Relaxed structures from a DFT study of the ligand transfer F* + Si(CH3)3(NMe2) → NMe2* + SiF(CH3)3, which hands NMe2 to a top Hf atom (originally bonded to 5 F and 1 O) on amorphous HfO2 with 6.7 F per nm²

They can include metastable forms and reference structures, such as a clean host or a free molecule. Learned potentials proposed many of the starting structures, and made any amorphous part.

A slab (C5F8H21Hf28NO55Si), relaxed in r2SCAN+rVV10 with the first 49 atoms held:
119
Lattice="11.0452 0 0 -0.3012 10.8186 0 0 0 30" pbc="T T F"
H 3.936 6.808 6
O 4.147 7.473 6.655
H 0.503 1.544 7.021
H 2.618 3.776 7.005
O 1.034 0.885 7.479
O 1.971 3.436 7.627
H 6.892 8.544 7.691
O 1.544 9.102 7.87
O 9.528 8.735 8.066
Hf 3.057 7.979 8.209
H 4.377 10.627 8.22
O 2.018 6.307 8.3
O 4.565 9.685 8.312
O 6.901 8.257 8.61
Hf -0.088 9.996 8.559
O 10.165 4.413 8.75
Hf 2.333 1.742 8.914
O 4.261 1.958 8.916
Hf 1.026 4.792 8.981
H 6.879 6.044 8.958
O 9.872 0.572 9.287
O 6.962 5.309 9.578
O 7.571 2.533 9.751
Hf 8.725 8.243 9.782
O 1.72 0.124 9.932
Hf 5.617 9.168 10.042
O 1.548 3.061 10.13
Hf 8.717 4.309 10.109
O 3.958 7.954 10.117
Hf 5.618 2.347 10.356
O 9.403 6.454 10.389
O 10.53 9.066 10.431
O 5.564 0.263 10.567
Hf 8.797 1.012 10.78
O 7.66 9.826 10.836
O 0.983 5.385 10.872
O 5.046 4.194 10.951
O 6.887 7.56 10.973
O 9.74 2.813 11.216
Hf 6.206 5.764 11.69
O 1.466 8.172 11.661
Hf 0.733 10.249 11.7
Hf -0.152 6.857 11.828
Hf 0.517 3.438 11.92
O 7.726 4.499 11.956
O 4.279 2.079 12.061
O 6.846 1.814 12.203
Hf 3.387 7.977 12.179
O 5.192 9.052 12.168
O 9.954 0.186 12.264
O 0.986 1.502 12.346
O 4.183 6.146 12.361
O 10.291 5.045 12.607
O 2.787 10.201 12.584
Hf 5.15 0.307 12.658
Hf 7.385 8.714 12.738
Hf 4.026 3.966 12.798
O 9.41 8.117 12.803
O 2.042 4.127 13.183
O 6.844 6.846 13.397
O 6.677 10.443 13.525
Hf 7.374 3.16 13.631
O 5.765 4.372 13.658
O 0.43 9.899 13.719
O 0.394 6.86 13.927
Hf 10.752 1.078 13.989
O -0.04 3.16 14.242
O 2.973 8.103 14.227
O 8.818 1.796 14.327
O 3.773 2.78 14.539
O 4.445 0.143 14.587
Hf 10.279 5.133 14.589
O 8.294 4.744 14.75
Hf 10.141 8.611 14.752
Hf 2.223 10.115 14.754
O 7.906 8.685 14.893
O 1.542 1.204 15.022
O 6.431 1.839 15.129
Hf 1.901 3.342 15.125
Hf 7.874 0.186 15.188
Hf 7.495 6.626 15.246
O 9.585 10.521 15.339
O 3.288 5.234 15.393
Hf 1.901 6.856 15.382
O 9.485 6.826 15.622
F 5.522 7.226 15.814
Hf 4.586 1.668 15.923
O 0.82 5.037 15.852
O 0.954 8.622 15.862
F 3.275 0.003 16.638
F 5.196 3.625 16.706
Hf 4.643 5.575 16.796
F 2.823 2.693 16.883
F 6.799 5.6 16.922
F 3.147 7.13 17.034
F 6.851 10.7 16.972
F 5.103 1.301 18.042
H 3.881 9.064 18.224
H 5.639 9.222 18.361
N 4.263 5.44 18.78
H 6.021 4.264 18.942
C 4.691 9.38 18.878
H 2.406 0.565 19.089
H 2.485 6.52 19.073
Si 4.817 0.325 19.382
C 5.171 4.593 19.541
C 3.159 5.862 19.615
H 4.676 8.742 19.767
C 3.105 0.791 19.897
H 4.655 3.693 19.908
H 2.584 4.997 19.977
H 7.13 0.649 20.125
H 3.026 1.855 20.128
H 5.564 5.131 20.415
H 3.523 6.401 20.501
C 6.148 0.862 20.552
H 2.799 0.228 20.782
H 6.093 1.929 20.771
H 6.069 0.32 21.497
